Simulation summary

HfSnSSe₃ (space group #156) by PBE+D3(BJ) (remark: doubtful) -> average ε∞ 10.42, long-wavelength refractive index n∞ averaged over polarisation directions 3.229
rutile HfO₂, +3% [110] uniaxial strain by PBE -> average ε∞ 4.555, long-wavelength refractive index n∞ averaged over polarisation directions 2.134 [expt.: unstrained HfO2 (phase not stated): electronic permittivity 4 (refractive index squared), refractive index 1.95 (infrared)]